| Crystal | Space group | System | Functional | Remark | Result |
|---|---|---|---|---|---|
| 4H-silicon carbide | No. 186 | tantalum atom occupying a silicon lattice site (TaSi), 4H polytype, charge -1, spin 1, on the quasi-cubic site of Si, about C3v symmetry, nucleus: Si with 4 C at 1.84 to 1.92 Å, 2.89 Å from the atom with the most spin, mean of 3 alike | PBEsol on HSE06 geometries | - | Voronoi atomic spin population ρ 0.060 electrons |
| α-quartz silica | - | vacancy–sulfur defect pair (VO–SO), charge -1, spin 1/2, about C1 symmetry, nucleus: Si with 3 O at 1.62 to 1.63 Å and 1 S at 2.07 Å, 3.59 Å from the atom with the most spin | HSE | a lower, rearranged state exists | Voronoi atomic spin population ρ 0.009 electrons; local s-channel spin population (PAW-sphere projection) 0.002 electrons; p-orbital spin population in the atom's PAW sphere 0.003 electrons; integrated d spin density inside the atomic PAW sphere 0.001 electrons |
| HfSiO4 | I41/amd | La on Hf's site next to Ti on Hf's site, charge +1, spin 1, about C1 symmetry, nucleus: Ti with 7 O at 1.91 to 2.10 Å, part of the defect, 3.03 Å from the atom with the most spin | DD-PBE0 on HSE06 geometries | - | Voronoi atomic spin population ρ -0.005 electrons |
| monoclinic hafnium oxide | - | tungsten–silicon defect pair (WHf–SiHf), charge -2, spin 1, about C1 symmetry, nucleus: W with 6 O at 2.02 to 2.24 Å, part of the defect and with the most spin | r2SCAN on HSE06 geometries | may be spin-contaminated | Voronoi atomic spin population ρ 2.210 electrons |
| diamond (carbon) | - | magnesium–arsenic defect pair (MgC–AsC), charge 0, spin 1/2, about C3v symmetry, nucleus: C with 4 C at 1.53 to 1.54 Å, 6.1 Å from the atom with the most spin, mean of 3 alike | r2SCAN on HSE06 geometries | - | Voronoi atomic spin population ρ 0.006 electrons |
| GaAs (gallium arsenide) | - | iridium atom occupying a gallium lattice site (IrGa), charge 0, spin 1, about Cs symmetry, nucleus: Ga with 4 As at 2.45 to 2.49 Å, 3.99 Å from the atom with the most spin, mean of 2 alike | PBEsol on HSE06 geometries | the ground state is unsure | Voronoi atomic spin population ρ 0.017 electrons |
| HfZrO4 | Pc | Sc on Hf's site, polar orthorhombic phase, Hf and Zr in alternate (001) planes, charge +1, spin 1, about C1 symmetry, nucleus: Sc with 7 O at 2.08 to 2.25 Å, part of the defect, 2.15 Å from the atom with the most spin | HSE | a lower, rearranged state exists | Voronoi atomic spin population ρ -0.019 electrons; local s-channel spin population (PAW-sphere projection) -0.003 electrons; p-orbital spin population in the atom's PAW sphere -0.004 electrons; integrated d spin density inside the atomic PAW sphere -0.019 electrons |
| diamond cubic Si | Fd-3m | Pt on Si's site next to S on Si's site, charge +1, spin 1/2, about C1 symmetry, nucleus: Pt with 3 Si at 2.33 to 2.35 Å and 1 S at 2.45 Å, part of the defect and with the most spin | r2SCAN on HSE06 geometries | - | Voronoi atomic spin population ρ 0.226 electrons |
| monoclinic zirconia | - | vacancy–chlorine defect pair (VO–ClO), charge +2, spin 1/2, on the O site with 3 Zr at a mean 2.09 Å and the O site with 3 Zr at a mean 2.09 Å, about C1 symmetry, nucleus: Zr with 6 O at 2.03 to 2.29 Å and 1 Cl at 2.55 Å, 6.07 Å from the atom with the most spin | HSE | - | Voronoi atomic spin population ρ 0.015 electrons; local s-channel spin population (PAW-sphere projection) 0.003 electrons; p-orbital spin population in the atom's PAW sphere 0.001 electrons; integrated d spin density inside the atomic PAW sphere 0.008 electrons |